Calculated properties

r2SCAN+rVV10 gives Cs3Sc8Hf4O8N8 (space group R-3m) a net magnetic moment of 0.00 μB/atom.